Calculated properties

## SnSm2S5 (space group Pbam)
PBE results
E_f: -1.44 eV per atom

## Fe2OCl2 (space group Fddd)
r2SCAN+U results
energy relative to the most stable decomposition products: 15 meV atom⁻¹

## Si2H3O(OH)Cl2 (space group P1)
r2SCAN+rVV10 results
net magnetic moment μ: 0.00 μ_B/atom

## Co2Cs2O5 (space group C2/m)
r2SCAN+U results
E_f: -1.13 eV per atom

## silver nitrate (space group Pnma)
r²SCAN results
computed band gap E_g: 2.09 eV

## MnKO2 (space group C2/m)
r²SCAN results
maximum local magnetic moment: 3.28 Bohr magnetons
net magnetization: 0.86 T
Fermi-level spin polarization magnitude: 100 %

## CuSrO2 (space group Cmcm)
r²SCAN results
volumetric mass density: 5.34 g/cm³
cohesive energy of the solid: 4.78 eV per atom
lab value: density = 5.32 g/cm³ (single crystal, X-ray density)

## SrMnSb2 (space group Pnma)
r2SCAN+rVV10 results
E_f: -0.77 eV per atom

## Mn2OICl (space group I4mm)
r²SCAN results
net magnetic moment μ: 0.00 μ_B/atom

## mercury(II) bromide iodide (space group P2_1/m)
r2SCAN+D4 results
volumetric mass density: 6.08 g/cm³

## MnLiRbO2 (space group Amm2)
HSE06 results
computed E_g (direct): 2.28 eV

## cubic Laves phase Al2Tm
PBE results
volume: 19.8 Å³/atom